{"formula": "CsNa2Au3Sb2", "sg": "R-3m", "xc": "DFT (PBEsol)", "remark": "doubtful: the gap is so narrow that the bands may be crossed or inverted", "theoretical minimum direct band gap [eV]": 0.080}
{"formula": "MoPt2Cd", "sg": "P4/mmm", "case": "on the lattice of CrPt2Cd", "xc": "DFT (r2SCAN)", "⟨dNN⟩ [Å]": 2.748, "mean distance between the molybdenum site and the 12 closest atoms [Å]": 2.759}
{"formula": "In2PbZnCl6", "sg": "R-3", "xc": "DFT (r2SCAN)", "heat of formation [eV atom⁻¹]": -1.16}
{"formula": "Ti2FeIr2PdZnGa", "sg": "I212121", "case": "ε_[100] = -2.4%, uniaxial", "xc": "PBEsol+DMFT", "max. long-lived d moment (PM state) [μ_B]": 0.462, "max. instantaneous d moment [μ_B]": 1.768, "quasiparticle mass enhancement": 1.465}
{"formula": "La2ScInO6", "sg": "P21/c", "case": "at 3 GPa", "xc": "r2SCANh", "theoretical minimum direct band gap [eV]": 5.335}
{"formula": "TiPt3", "sg": "Pmmn", "xc": "HSEsol", "theoretical VBM–CBM gap [eV]": 0.00}
{"formula": "CoNi2Zn", "sg": "P4/mmm", "xc": "hybrid DFT (HSE06)", "magnetic moment [μ_B/atom]": 0.72}
{"formula": "Au3AgIn3Sb2", "sg": "I-4m2", "case": "-3% biaxial strain parallel to (110)", "xc": "r2SCAN+SOC", "electronic DOS in a window of about ±0.2 eV centered on the Fermi energy [states/eV per atom]": 0.285}
{"formula": "Au4In3Sb3", "sg": "P3m1", "case": "+2% biaxial strain parallel to (0001)", "xc": "DFT (PBEsol)", "volume per atom [Å3/atom]": 24.0}
{"formula": "SrLaAsSe", "sg": "P2/m", "xc": "DFT (r2SCAN)", "volume per atom [Å3/atom]": 30.5}
{"formula": "MoP2", "sg": "C2/m", "xc": "DFT (PBEsol)", "volume per atom [Å3/atom]": 14.3}
{"formula": "Sc5SeS4", "sg": "Immm", "case": "-1.5% uniaxial strain along [100]", "xc": "HSEsol", "electronic DOS in a window of about ±0.2 eV centered on the Fermi energy [states/eV per atom]": 0.421, "E_strain [meV atom⁻¹]": 1.066, "σ (uniaxial, tension positive) [GPa]": -1.410}
{"formula": "MgSc2Co", "sg": "P4/mmm", "xc": "DFT (LDA)", "volume per atom [Å3/atom]": 18.0}
{"formula": "C5H5Cl3Hf", "sg": "P21/m", "case": "external pressure of 1.5 GPa", "xc": "DFT (LDA)", "directionally averaged hole effective mass (harmonic mean) [m0]": 2.915}
{"formula": "LiNbTe2", "sg": "P63/mmc", "xc": "WC", "heat of formation [eV atom⁻¹]": -0.68}
{"formula": "InBiSe2", "sg": "C2/m", "xc": "DFT (PBEsol)", "electronic DOS in a window of about ±0.4 eV centered on the Fermi energy [states/eV per atom]": 0.084}
{"formula": "Lu2SSe2", "sg": "C2/m", "case": "Immm ordering", "xc": "DFT (PBEsol)", "remark": "doubtful: it relaxed to a cell whose proportions differ from the given one's by over 8%", "volume per atom [Å3/atom]": 25.0}
{"formula": "Co2Ag2CuNi", "sg": "C2/m", "xc": "DFT (r2SCAN)", "heat of formation [eV atom⁻¹]": 0.26}
{"formula": "WS3", "sg": "Pm-3m", "case": "ε_[111] = +1%, uniaxial", "xc": "hybrid DFT (HSE06)", "theoretical VBM–CBM gap [eV]": 0.00}
{"formula": "CFN", "sg": "I4mm", "case": "external pressure of 4 GPa", "xc": "GLLB-SC", "theoretical minimum direct band gap [eV]": 9.959}
{"formula": "MgCd3TeSe3", "sg": "Cm", "xc": "PET-OMAD-S (machine-learned potential)", "remark": "without LO-TO splitting", "highest optical phonon frequency at Γ [cm^-1]": 273}
{"formula": "BaSr2Ti3O9", "sg": "P4/mmm", "case": "(100) biaxial strain, ε∥ = +3%, ε⊥ = 0", "xc": "LDA+U", "E_strain [meV atom⁻¹]": 28.98, "average in-plane normal stress (+ tensile, − compressive) [GPa]": 11.90}
{"formula": "Mn3CoPtNi5", "sg": "Pm", "xc": "DFT (PBEsol)", "electronic DOS in a window of about ±0.2 eV centered on the Fermi energy [states/eV per atom]": 1.129, "degree of spin polarisation around EF [%]": 1.32, "largest on-site spin moment [μ_B]": 3.105}
{"formula": "Nb2Co2GaSb", "sg": "I-42d", "xc": "DFT (r2SCAN)", "theoretical minimum direct band gap [eV]": 0.978}